Simulation summary

With r2SCAN, we obtain for MgPd2Pb (Fm-3m) a dissimilarity of the filled palladium d states to those of copper of 0.16 eV.